DFT results

Ge2ZrHfO6 (P4/mmm) was studied in SevenNet-l3i5 (machine-learned potential), where its formation energy equals -2.03 eV/atom.